Calculations on a 2D sheet of Ga3 In1 Se3 Te1 in Cm (2-layer) with HISS yield a computed smallest direct gap of 2.017 eV and a harmonic mean of the directional hole effective masses of 0.244 mₑ. With N12-SX, we obtain for the (0 1 0) face of B1 Cu1 Se2 in Pna2₁ (d_slab = 3.7 Å) a computed smallest direct gap of 2.093 eV. Calculations on the (0 1 0) face of La1 S6 Y3 in P2₁/m (d_slab = 6.0 Å) with DFT-HSE06 yield a computed smallest direct gap of 3.072 eV. With SCAN, we obtain for the (110) surface of SrCaSn in F-43m (16.3 Å film) a computed smallest direct gap of 0.687 eV. Calculations on Cd1 I6 Pb2 in P3̄1m with HSE06+D3 yield a computed smallest direct gap of 3.305 eV. With TASK, we obtain for the (0 0 1) face of Cd1 O2 Rb2 in Pbcn (d_slab = 9.4 Å) (remark: doubtful) a computed smallest direct gap of 2.575 eV. With DFT-HSE06, we obtain for a slab model of the (100) surface of Ba1 N2 Zr1 (≈10 Å thick, Ba → Ca substitution at the outermost Ba sites) a computed smallest direct gap of 2.139 eV. With DFT-HSE06, we obtain for the (110) surface of KVCl6 in F-43m (6.8 Å film) a computed smallest direct gap of 2.084 eV. With DFT-HSE06, we obtain for the (0 1 0) face of Hg1 I4 Sn1 Tl2 in C2/m (d_slab = 9.3 Å) a computed smallest direct gap of 2.889 eV. With r2SCAN+SOC, we obtain for Au1 N1 Sr2 in R3̄m a computed smallest direct gap of 0.665 eV. Calculations on the (100) surface of Ba2HgAsBi in Cmc21 (4.8 Å film) with HSE12 yield a computed smallest direct gap of 1.264 eV. With DFT-r2SCAN, we obtain for the (112̄0) face of ordered PbS₀.₂Te₀.₈ in R3̄m (d_slab = 4.5 Å) a computed smallest direct gap of 1.530 eV. With HISS+SOC, we obtain for the (11-20) surface of ULa2O6 in P-3m1 (3.9 Å film) a computed smallest direct gap of 4.301 eV. Calculations on a 2D sheet of C2 F6 Mg1 O6 S2 in R3̄ (2-layer) with r2SCAN+D3(BJ) yield a computed smallest direct gap of 7.883 eV. Calculations on La1 O4 V1 in I4₁/a with HISS+SOC yield a computed smallest direct gap of 5.636 eV. With HSE06+D3, we obtain for a 2D sheet of ordered ZrS₁.₅Se₀.₅ in C2/m (2-layer) a computed smallest direct gap of 1.612 eV. With r2SCAN+SOC, we obtain for the (112̄0) face of As1 Cs1 Zn1 in P6̄m2 (d_slab = 8.4 Å) a computed smallest direct gap of 1.581 eV. With DFT-HSE06, we obtain for the (0 1 0) face of Mg1 Pb2 Se4 Sn1 in C2/m (d_slab = 4.2 Å) a computed smallest direct gap of 2.543 eV. Calculations on the (11-20) surface of CsRhSe2 in P-3m1 (11.6 Å film) with DFT-HSE06 yield a computed smallest direct gap of 1.264 eV. Calculations on the (112̄0) face of Cd2 Cs1 K1 Sb2 in P3̄m1 (d_slab = 4.8 Å) with HISS yield a computed smallest direct gap of 1.373 eV. Calculations on Ac1 C1 F1 N2 in P2₁/m with DFT-HSE06 yield a computed smallest direct gap of 4.943 eV. Calculations on a 2D sheet of As2 Se1 Te2 in R3̄m (3-layer) with HSE06+D3 yield a computed smallest direct gap of 1.070 eV. With DFT-HSE06, we obtain for the (0 1 0) face of Hg1 S1 Te3 Zn3 in Amm2 (d_slab = 21.2 Å) a computed smallest direct gap of 0.971 eV. Calculations on Ge1 Pt1 S1 in Pca2₁ with N12-SX yield a computed smallest direct gap of 2.145 eV.